DFT results

1. α-cristobalite SiO2(101) with 4.9 single silanols per nm², band of the bend of OH bonded to Si (mixed with the Si-O stretch of OH bonded to Si; the lower in wavenumber of 2 such; 3 modes per cell) at the reacting site before the step O-H* + SiH3(NiPr2) → O-SiH3* + HNiPr2, 1.6 nm² cell: PBEsol (remark: not checked against measurements; rough, from few k-points) per-cell infrared absorption intensity summed over x and y in the surface plane 250 km/mol
2. clean Si(001)-2×1, band of the wag of SiH2 bonded to Si (mixed with the wag of H bonded to two Si; one mode per cell) at the reacting site after the step Si2H6(g) → Si2H5* + H* (at the two atoms of one dimer (bare Si and bare Ge)), 2.4 nm² cell: PBEsol (remark: not checked against measurements; the product may have lower forms; rough, from few k-points) per-cell infrared absorption intensity summed over x and y in the surface plane 230 km/mol
3. β-Si3N4(0001) with 6.0 NH2 and 6.0 NH per nm², band of the antisymmetric N-H stretch of weakly hydrogen-bonded NH2 bonded to Si (5 modes per cell) at the reacting site before the step N-H* + Hf(NEtMe)4 → N-Hf(NEtMe)3* + HNEtMe, 1.5 nm² cell: PBEsol (remark: not checked against measurements; rough, from few k-points) per-cell infrared absorption intensity summed over x and y in the surface plane 180 km/mol